DFT results

compound; case; functional; remark; result
Pb-doped orthorhombic Pbcn HfO2 with 9.38% of cation sites doped and charge-compensating O vacancies on 4.69% of O sites; stress-free, one quasi-random Hf29Pb3O61 cell; r2SCAN+rVV10; -; V per cation 36.29 Å³
amorphous indium gallium zinc oxide with an atomic ratio of In:Ga:Zn = 1:2:1; O atom (bonded to 2 In and 2 Ga at 1.84 to 2.28 Å), defect-free, quenched sample 1; LAK on r2SCAN geometries; "such values missed their lab check; a learned potential made the glass"; ¹⁷O quadrupole coupling C_Q (eQV_zz/h) -1.75 MHz